Simulation summary

According to LAK + Landauer transport, Cl in the Σ11 (113) symmetric grain boundary with a [1$\bar{1}$0] tilt axis in bcc Mo (interstitial impurity, 1.01 impurity atoms per nm²) (remark: the same calculation in r2SCAN missed its lab check on pure metals' clean boundaries; may not be converged) has a solute-induced increase in specific grain boundary resistance of 0.099 fΩ m², an ASR (area-specific resistance) of 1.01 fΩ m², an electron reflection coefficient R (mean) of 54.2 % and a ballistic Landauer conductance per unit area of 0.5378 ×10¹⁵ S/m².
According to PBEsol + Landauer transport, N at the Σ5 (210)[001] symmetric tilt grain boundary in fcc Ir (interstitial impurity, 3.03 impurity atoms per nm²) (remark: the same calculation in r2SCAN missed its lab check on pure metals' clean boundaries; the solute changed the boundary's structure) has a solute-induced increase in specific grain boundary resistance of 0.167 fΩ m², an ASR (area-specific resistance) of 0.618 fΩ m², an electron reflection coefficient R (mean) of 56.0 % and a ballistic Landauer conductance per unit area of 0.9069 ×10¹⁵ S/m².
At the r²SCAN + Landauer transport level, O at the asymmetric 52.2° grain boundary (3 -4 0)/(2 -11 10) (Σ75) in CsCl-type NiAl (lowest arrangement found, 1.63 solute atoms per nm²) (remark: this method missed its lab check on pure metals' clean boundaries; the solute changed the boundary's structure; a lower structure may exist; may depend on the cell's size; may not be converged) shows a solute-induced increase in specific grain boundary resistance of 0.152 fΩ m², an ASR (area-specific resistance) of 0.875 fΩ m², a 1 − T̄ for electrons incident from the (3 $\bar{4}$ 0) grain (T̄ = mean transmission probability) of 47.2 %, a 1 − T̄ for electrons incident from the (2 $\bar{1}$1 10) grain (T̄ = mean transmission probability) of 47.6 % and a ballistic Landauer conductance per unit area of 0.5420 ×10¹⁵ S/m².
According to PBEsol + Landauer transport, Mo at the Σ11 (113)[1$\bar{1}$0] STGB in fcc Cu (substitutional solute on the Cu site, 1.18 atoms nm⁻²) (remark: the same calculation in r2SCAN missed its lab check on pure metals' clean boundaries; what a magnetic solute adds depends strongly on the functional; the functionals differ on the solute's moment; may not be converged; its magnetic state is unsure) has a solute-induced increase in specific grain boundary resistance of 0.39 fΩ m², an ASR (area-specific resistance) of 0.455 fΩ m², an electron reflection coefficient R (mean) of 34.1 % and a ballistic Landauer conductance per unit area of 0.7495 ×10¹⁵ S/m².
At the r²SCAN + Landauer transport level, Cl substituting for Ti at the (011) twin boundary in C54 TiSi2 (3.53 solute atoms per nm², with a the shortest axis and c the longest) (remark: this method missed its lab check on pure metals' clean boundaries; may not be converged) shows a solute-induced increase in specific grain boundary resistance of 1 fΩ m², an ASR (area-specific resistance) of 1.83 fΩ m², an electron reflection coefficient R (mean) of 52.8 % and a ballistic Landauer conductance per unit area of 0.2886 ×10¹⁵ S/m².
At the r²SCAN + Landauer transport level, S substituting for Sc at the Σ11 (113)[1-10] symmetric tilt grain boundary in L12 Al3Sc (number of solute atoms per unit GB area = 0.9 nm⁻²) (remark: this method missed its lab check on pure metals' clean boundaries; may not be converged) shows a solute-induced increase in specific grain boundary resistance of 0.060 fΩ m², an ASR (area-specific resistance) of 1.80 fΩ m², an electron reflection coefficient R (mean) of 50.8 % and a ballistic Landauer conductance per unit area of 0.2816 ×10¹⁵ S/m².
According to LDA + Landauer transport, the hcp Ru (10$\bar{1}$1)[1$\bar{2}$10] symmetrical tilt grain boundary containing Co (substitutional solute on the Ru site, 7.6 atoms nm⁻²) (remark: the same calculation in r2SCAN missed its lab check on pure metals' clean boundaries; the functionals differ widely on the added resistance; what a magnetic solute adds depends strongly on the functional; the functionals differ on the solute's moment; may not be converged; its magnetic state is unsure) has a solute-induced increase in specific grain boundary resistance of 0.026 fΩ m², an ASR (area-specific resistance) of 0.308 fΩ m², an electron reflection coefficient R (mean) of 33.4 % and a ballistic Landauer conductance per unit area of 1.082 ×10¹⁵ S/m².
At the r²SCAN + Landauer transport level, O solute at the fcc Rh Σ7 (321)[$\bar{1}$11] STGB (interstitial impurity, 3.7 impurity atoms per nm²) (remark: this method missed its lab check on pure metals' clean boundaries; the solute changed the boundary's structure; may not be converged) shows a solute-induced increase in specific grain boundary resistance of -0.059 fΩ m², an ASR (area-specific resistance) of 0.444 fΩ m², an electron reflection coefficient R (mean) of 50.7 % and a ballistic Landauer conductance per unit area of 1.140 ×10¹⁵ S/m².
At the LAK + Landauer transport level, interstitial B at the Σ5 (310)[001] symmetric tilt grain boundary in CsCl-type RuAl (3.55 solute atoms per nm²) (remark: the same calculation in r2SCAN missed its lab check on pure metals' clean boundaries; the solute changed the boundary's structure; may not be converged) shows a solute-induced increase in specific grain boundary resistance of -0.27 fΩ m², an ASR (area-specific resistance) of 2.30 fΩ m², an electron reflection coefficient R (mean) of 75.0 % and a ballistic Landauer conductance per unit area of 0.3255 ×10¹⁵ S/m².
According to r²SCAN + Landauer transport, C at the Σ7(321)[$\bar{1}$11] symmetric tilt GB in bcc W (interstitial impurity, 2.66 impurity atoms per nm²) (remark: this method missed its lab check on pure metals' clean boundaries; may not be converged) has a solute-induced increase in specific grain boundary resistance of 0.23 fΩ m², an ASR (area-specific resistance) of 1.40 fΩ m², an electron reflection coefficient R (mean) of 53.7 % and a ballistic Landauer conductance per unit area of 0.3836 ×10¹⁵ S/m².
According to r²SCAN + Landauer transport, magnesium substituted for nickel at the (110) twin boundary in MnP-structured NiSi (number of solute atoms per unit GB area = 2.94 nm⁻²) (remark: this method missed its lab check on pure metals' clean boundaries; the solute changed the boundary's structure; may not be converged) has a solute-induced increase in specific grain boundary resistance of 0.070 fΩ m², an ASR (area-specific resistance) of 1.24 fΩ m², an electron reflection coefficient R (mean) of 42.9 % and a ballistic Landauer conductance per unit area of 0.3450 ×10¹⁵ S/m².
At the r²SCAN + Landauer transport level, Ir substituting for Al at the asymmetric 52.2° grain boundary (3 -4 0)/(2 -11 10) (Σ75) in CsCl-type IrAl (lowest arrangement found, 5.95 antisite atoms per nm²) (remark: this method missed its lab check on pure metals' clean boundaries; includes any change in the boundary's own structure; may not be converged) shows a solute-induced increase in specific grain boundary resistance of -0.52 fΩ m².